formula & space group & system & functional & bond distance r_Co–Si (bond with the largest elongation, ε_tensile = 12.5%) [angstrom] & bond distance r_Co–Si (bond with the largest elongation, ε_tensile = 15%) [angstrom] & bond distance r_Co–Si (bond with the largest elongation, ε_tensile = 17.5%) [angstrom] & bond distance r_Co–Si (bond with the largest elongation, ε_tensile = 20%) [angstrom] & bond distance r_Co–Si (bond with the largest elongation, ε_tensile = 22.5%) [angstrom] & bond distance r_Co–Si (bond with the largest elongation, ε_tensile = 25%) [angstrom] \\
\hline
CoSi & P213 & B20 structure, in tension along [100], other stresses relaxed & r2SCAN & 2.786 & 2.889 & 2.991 & 3.083 & 3.172 & 3.262 \\